Computed values

Q: What does r²SCAN+rVV10 give for a surface Ta atom (bonded to 5 O, and to Br of the adsorbate; 1.9 Å below the adsorbate-free surface's top heavy atom) beside reacted HBr (split into Br (on Ta) and H (on O)) on a-Ta2O5 (4.7 OH/nm²) (coverage 0.79 per nm²) (remark: one small patch, and a learned potential made the glass; the surface is metastable, as it has a lower form; other products may be lower)?
A: The shortest Ta–O bond is 1.90 Å, the distance from Ta to its farthest bonded O neighbor is 2.09 Å and the Ta–Br bond length to the adsorbate is 2.70 Å.